r2SCAN ΔSCF on r2SCAN+rVV10 geometries predicts that a Si atom (in ClHSi; bonded to H and Cl, and to N of the surface) of the adsorbed product of the step N-SiH2Cl* + H → N-SiHCl* + H2 (earlier: SiH2Cl2 binds at N-H and loses Cl as HCl) on β-Si₃N₄(0001) surface with 6.0 NH₂ and 6.0 NH groups per nm² (surface coverage 0.67 nm⁻²) (remark: its lab check passed, but had no case like this; the product may have lower forms) has a Si 2p3/2 XPS shift due to initial-state effects, measured from the substrate's own peak of 0.81 eV.